{"compound": "Sn2Cu2Zr", "space_group": "I4/mmm", "method": "r2SCAN meta-GGA", "E_form [eV per atom]": 0.0}
{"compound": "PtPd3", "space_group": "I4/mmm", "method": "r2SCAN meta-GGA", "room-temperature resistivity [micro-ohm cm]": 13}
{"compound": "ZnCu2Au", "space_group": "P4/mmm", "method": "rMS-RPBEl", "cell volume per atom [Å3/atom]": 13}
{"compound": "Fe2P2O7", "space_group": "C2/m", "method": "CHGNet 0.3.0 (machine-learned potential)", "remark": "doubtful: it relaxed to a cell whose proportions differ from the given one's by over 8%", "minimum optical phonon frequency ω_min at the Γ point (imaginary modes negative) [1/cm]": 94.82}
{"compound": "InCuNiCo", "space_group": "Pmmm", "method": "r²SCAN+rVV10", "cell volume per atom [Å3/atom]": 13}
{"compound": "Zn4CdSTe4", "space_group": "Imm2", "method": "DFT (PBEsol)", "cell volume per atom [Å3/atom]": 27}
{"compound": "Al2In3P3Sb2", "space_group": "R3m", "system": "+2.25% [11-20]/[0001] shear strain", "method": "DFT (PBEsol)", "remark": "without LO-TO splitting", "maximum zone-center phonon frequency (no LO-TO splitting) [1/cm]": 421}
{"compound": "In3Al3Ru4Mn2", "space_group": "I4/mmm", "method": "HISS", "near-Fermi-level density of states (DOS, window half-width ≈ 0.4 eV) [states/eV per atom]": 0.205, "spin polarization near the Fermi level [%]": -6.77, "max. atomic spin moment ms [Bohr magnetons]": 4.476}
{"compound": "C40 CrSi2", "space_group": "P6222", "system": "+4.5% uniaxial strain along [11-20]", "method": "HSE06 hybrid DFT", "length of lattice vector a [angstrom]": 4.390, "c-axis lattice parameter [angstrom]": 6.218, "ρ_calc [g/cm^3]": 5.076, "average distance from each atom to its closest neighbor [angstrom]": 2.427, "shortest Si–neighbor distance in the first coordination shell [angstrom]": 2.413, "first-shell Si bond distance (max.) [angstrom]": 2.608, "measured": "unstrained CrSi2 (P6222): density 4.95 g/cm³ (300 K, bulk sample); unstrained CrSi2 (hexagonal CrSi2 type, P6222): a = 4.428, c = 6.369 Å (300 K)"}
{"compound": "In7Pd5", "space_group": "I4mm", "method": "HSE03", "cell volume per atom [Å3/atom]": 21}
{"compound": "SrBa2SeO6", "space_group": "Fm-3m", "system": "keeping the Ba2CaSeO6 lattice", "method": "GW (G0W0@r²SCAN)", "computed VBM–CBM gap [eV]": 5.8}
{"compound": "BiY2O2", "space_group": "I4/mmm", "system": "ε_[100] = +1.5%, uniaxial", "method": "HISS", "computed VBM–CBM gap [eV]": 0.0, "measured": "unstrained BiY2O2 (I4/mmm): band gap 0 eV (a metal, no gap)"}
{"compound": "ordered ZnTe0.5S0.5", "space_group": "Pmc21", "method": "PET-OMat-S (machine-learned potential)", "formation energy referenced to the P63mc phases of ZnS and ZnTe [meV atom⁻¹]": 42.73}
{"compound": "Ca3BPO3", "space_group": "P63/mmc", "method": "SCAN+rVV10", "remark": "doubtful", "hole conductivity effective mass (directional harmonic mean) [m₀]": 1.542}
{"compound": "ordered Sb2S0.5Se2.5", "space_group": "C2/m", "method": "optB88-vdW", "near-Fermi-level density of states (DOS, window half-width ≈ 0.2 eV) [states/eV per atom]": 0.123}
{"compound": "BaP3", "space_group": "C2/m", "system": "+3% biaxial strain parallel to (100)", "method": "r2SCAN meta-GGA", "computed Eg (direct) [eV]": 0.968}